First-principles data

Crystal, Symmetry, System, Method, γ_surf [J m-2]
Rb2S5, P212121, "(001) surface, ending in Rb over S", r2SCAN+rVV10, 0.32
triclinic C4H14Br4N2Pb, No. 2, "(112) surface, outermost layer 2 Br, subsurface H7Br", r2SCAN+rVV10, 0.24
Heusler Pd2ZrAl, Fm-3m, "(111) surface, ending in half a plane of Al over Pd", r2SCAN, 1.68
tetragonal Na3PS4, -, "(001) surface, outermost layer 2 S, subsurface Na", r2SCAN, 0.34
Gd2Ti2O7, C2/m, "(110) surface, ending in O over O and Gd", r2SCAN, 1.05
MnF3, C2/c, "(11-1) surface, ending in F over 2 F", r2SCAN+U, 0.38
tetragonal Sn2NiMgLa, No. 129, "(112) surface, outermost layer Ni, subsurface Sn", r2SCAN, 0.93
orthorhombic BiNb5, No. 65, "(130) surface, outermost layer half a plane of Nb, subsurface Nb and Nb2Bi", r2SCAN, 1.79